When the P_O defect (site 2 of 2) in lead tetroxide (P42/mbc, No. 135) (1 out of 16) is calculated with PBEsol, the total magnetization of the cell is 0.999 μ_B and the largest atomic spin magnetic moment is 0.295 μ_B.
When vanadium incorporated on the Ti sublattice (site 2 of 3) in In6Ti5 (C2/m, No. 12) (1 out of 15) is calculated with r²SCAN (remark: doubtful), the total magnetization of the cell is 1.792 μ_B.
We ran LDA on the V_Zr (q = 0) defect in cesium metazirconate (Cmcm, No. 63) (36-atom host supercell) and found that its total magnetization of the cell is 4 μ_B and its largest atomic spin magnetic moment is 1.119 μ_B.
When V substituting for Cd in wurtzite CdTe (P63mc) (1 in 18) is calculated with PBEsol (remark: doubtful: the moment doesn't fit the electron count, so bands are partly filled on this k-mesh), the total magnetization of the cell is 2.75 μ_B and the largest atomic spin magnetic moment is 2.401 μ_B.
We ran r²SCAN on the In_i (q = 0) defect in Co2In3 (P-3m1, No. 164) (30-atom host supercell) (remark: doubtful) and found that its total magnetization of the cell is 11.75 μ_B.
We ran r²SCAN on the V_Nb (q = 0) defect in barium metaniobate (C2/m, No. 12) (27-atom host supercell) and found that its total magnetization of the cell is 3 μ_B and its largest atomic spin magnetic moment is 0.667 μ_B.
We ran PBEsol on a neutral Cl vacancy in H6CoN2Cl2 (Imma) (44-atom cell) (remark: doubtful: the moment doesn't fit the electron count, so bands are partly filled on this k-mesh) and found that its total magnetization of the cell is 5.439 μ_B and its largest atomic spin magnetic moment is 1.998 μ_B.
We ran LDA on the V_In (q = 0) defect in CrCs2I6In (Fm-3m, No. 225) (40-atom host supercell) (remark: not the ground state; doubtful: the moment doesn't fit the electron count, so bands are partly filled on this k-mesh) and found that its total magnetization of the cell is 12.25 μ_B and its largest atomic spin magnetic moment is 3.411 μ_B.
When the Li_i (q = 0) defect in HfO4V (P2/c, No. 13) (24-atom host supercell) is calculated with SCAN0, the total magnetization of the cell is 5 μ_B and the largest atomic spin magnetic moment is 1.809 μ_B.
We ran PBEsol on Mg substituting for Ti in baddeleyite-type TiO2 (P21/c) (1 in 8) (remark: doubtful) and found that its total magnetization of the cell is 0.463 μ_B and its largest atomic spin magnetic moment is 0.099 μ_B.
We ran mBEEF on Sc substituting for Cu in CuSiO3 (Pmma) (25% Sc) (remark: not the ground state; doubtful: the moment doesn't fit the electron count, so bands are partly filled on this k-mesh) and found that its total magnetization of the cell is 1.278 μ_B and its largest atomic spin magnetic moment is 0.679 μ_B.
When the P_V defect in vanadium(II) selenide (P63/mmc, No. 194) (1 out of 18) is calculated with HSEsol (remark: not the ground state), the total magnetization of the cell is 50 μ_B and the largest atomic spin magnetic moment is 2.681 μ_B.
When Mn substituting for Y in Y3ScO6 (R-3) (16.7% Mn) is calculated with WC, the total magnetization of the cell is 4 μ_B and the largest atomic spin magnetic moment is 3.596 μ_B.
When the V_In (q = 0) defect (next to 1 In, 2 S and 1 Se) in a sheet of In2SSe (32-atom host supercell) is calculated with r²SCAN, the total magnetization of the cell is 1 μ_B and the largest atomic spin magnetic moment is 0.127 μ_B.
When the V_Zr (q = 0) defect in Mg2N4TiZr (P2/m, No. 10) (48-atom host supercell) is calculated with r²SCAN (remark: doubtful: the moment doesn't fit the electron count, so bands are partly filled on this k-mesh), the total magnetization of the cell is 2.711 μ_B and the largest atomic spin magnetic moment is 0.561 μ_B.
When the Cr_Nb (q = 0) defect in CrN3NbW (Cm, No. 8) (24-atom host supercell) is calculated with HSE12s, the total magnetization of the cell is 1.237 μ_B and the largest atomic spin magnetic moment is 3.138 μ_B.